## (201)[010] symmetric tilt grain boundary in θ-CuAl2
PBEsol + Landauer transport results
remark: the same calculation in r2SCAN missed its lab check on pure metals' clean boundaries; may include another fault beside the boundary
Sharvin-corrected specific resistance: 0.832 fΩ m²
1 − T̄ (T̄ = mean electron transmission probability): 45.0 %
G/A (Landauer): 0.5410 ×10¹⁵ S/m²

## 4 atomic planes of hcp Re(0001) sandwiched between two fcc Cu(111) electrodes, listed from the bottom up, matched at 16:13:16 surface cells, strained by up to 1.1%, each crystal's close-packed rows turned from the last one's by 14° then 14°, the two leads aligned
r²SCAN + Landauer transport results
remark: this method missed its lab check on sharp joins of pure metals; an idealized interface
Sharvin-corrected specific resistance: 2.40 fΩ m²
1 − T̄ (T̄ = mean electron transmission probability): 72.9 %
G/A (Landauer): 0.3031 ×10¹⁵ S/m²

## contact between (111)-oriented fcc Al and (110)-oriented CsCl-type IrAl, listed from the bottom up, matched at 13:7 surface cells, strained by up to 1.1%, close-packed rows parallel
PBEsol + Landauer transport results
remark: the same calculation in r2SCAN missed its lab check on sharp joins of pure metals; an idealized interface
Sharvin-corrected specific resistance: 3.24 fΩ m²
mean probability of electron backscattering into the lower Al for incidence from that side: 87.0 %
average reflection probability of electrons arriving from the overlying IrAl: 38.0 %
G/A (Landauer): 0.1930 ×10¹⁵ S/m²

## the (301)[010] symmetric tilt grain boundary in C11b WSi2
r²SCAN + Landauer transport results
remark: this method missed its lab check on pure metals' clean boundaries; may not be converged; sensitive to the cell, as the crystal has few channels
Sharvin-corrected specific resistance: 12.1 fΩ m²
1 − T̄ (T̄ = mean electron transmission probability): 61.7 %
G/A (Landauer): 0.05110 ×10¹⁵ S/m²